rVV10 gives Ga6Se5S in Cm, monoclinic (remark: doubtful: it relaxed to a cell whose proportions differ from the given one's by over 8%) a volume of 25.2 Å³/atom.